| Crystal | Symmetry | Method | Remark | Total magnetic moment per atom [μB per atom] |
|---|---|---|---|---|
| trigonal Zr2N2Te | No. 164 | DFT-r2SCAN | - | 0.00 |
| monoclinic Se2S | No. 5 | DFT-r2SCAN | - | 0.00 |
| rhombohedral MgThAsN | No. 166 | DFT-r2SCAN | - | 0.00 |
| tetragonal Ga3CdAc | No. 119 | DFT-r2SCAN | - | 0.00 |
| cubic BiLiTe2 | No. 227 | r2SCAN+rVV10 | - | 0.00 |
| trigonal Ca3AsSe | No. 156 | DFT-r2SCAN | - | 0.00 |
| orthorhombic Os2BaSi2 | No. 70 | DFT-r2SCAN | - | 0.00 |
| trigonal ScAgP2Se6 | No. 163 | r2SCAN+rVV10 | - | 0.00 |
| rhombohedral PbAc2Se | No. 166 | r2SCAN+rVV10 | - | 0.00 |
| hexagonal GaInSeS | No. 186 | HSE06+D3 | - | 0.00 |
| monoclinic GaSeO4F | No. 15 | DFT-HSE06 | - | 0.00 |
| monoclinic B3ON2F | No. 4 | r2SCAN+rVV10 | - | 0.00 |
| hexagonal Li2S | No. 194 | r2SCAN+D4 | - | 0.00 |
| Mg3PdP2 | P-4m2 | DFT-r2SCAN | - | 0.00 |
| monoclinic Ho2O6S | No. 15 | DFT-r2SCAN | 4f moments left out | 0.00 |
| trigonal GeSi2As | No. 164 | r2SCAN+D4 | - | 0.00 |
| TiVO4 | Pc | r2SCAN+U | - | 0.17 |
| cubic PbPtZr6 | No. 200 | DFT-r2SCAN | - | 0.00 |
| orthorhombic Fe2CoS3 | No. 59 | DFT-r2SCAN | - | 0.00 |
| orthorhombic MoTeSe | No. 58 | r2SCAN+rVV10 | - | 0.00 |
| NaLiSn2Br3Cl3 | R3 | r2SCAN+rVV10 | - | 0.00 |
| tetragonal SnSb2 | No. 123 | r2SCAN+rVV10 | - | 0.00 |
| Ni2BeSi2 | P-3m1 | DFT-PBEsol | - | 0.00 |
| tetragonal MoWFeSr3O9 | No. 99 | DFT-r2SCAN | - | 0.00 |